Calculated properties

[PBEsol] ordered Sc0.25In0.375Ga0.375N (P3m1), neutral vacancy on the In sublattice (V_{In}) (site 3 of 3), 48-site supercell: total spin magnetic moment of the cell = 3 μ_B, maximum site-projected spin moment = 0.587 μ_B
[MS-B86bl] ZnFePO5 (P-1): maximum site-projected spin moment = 4.042 μ_B
[HSE06] RuNi3Si8 (Fmmm), As incorporated on the Si sublattice (As_{Si}), 1 in every 16 substituted (remark: doubtful: it includes the strain energy of another functional's geometry): ΔE_sub = 0.8 eV
[r2SCAN+D4] AcZn2PN4 (I-42m), neutral Zn vacancy, 32-atom cell, from the pure elements: defect formation enthalpy ΔHf = 2.8 eV